{"compound": "intermetallic Sc2Ir3Ga", "space_group": "P-3m1", "method": "r²SCAN", "orbital-resolved DOS at E_F for Sc 3d (eV⁻¹ per Sc atom)": 0.040, "orbital-resolved DOS at E_F for Ir 5d (eV⁻¹ per Ir atom)": 0.042, "orbital-resolved DOS at E_F for Ga 4s (eV⁻¹ per Ga atom)": 0.001, "orbital-resolved DOS at E_F for Ga 4p (eV⁻¹ per Ga atom)": 0.012}